First-principles data

Task: estimate the ωB97M-V without VV10//ωB97X-D3(BJ) result for gaseous AlCl3(PH3) (name: trichloro(phosphine)aluminium) (remark: not checked against measurements).
Answer: mean static electronic polarizability volume α′ 13.8 Å³

Task: estimate the ωB97M-V without VV10//ωB97X-D3(BJ) result for gaseous AlHMeCl (name: chlorohydrido(methyl)aluminium) (remark: not checked against measurements).
Answer: mean static electronic polarizability volume α′ 8.02 Å³

Task: estimate the ωB97M-V without VV10//ωB97X-D3(BJ) result for gaseous CHClBr (name: bromochloromethyl radical) (remark: not checked against measurements).
Answer: mean static electronic polarizability volume α′ 7.40 Å³

Task: estimate the ωB97M-V without VV10//ωB97X-D3(BJ) result for gaseous Mg(OEt) (name: ethoxomagnesium) (remark: not checked against measurements).
Answer: mean static electronic polarizability volume α′ 11.9 Å³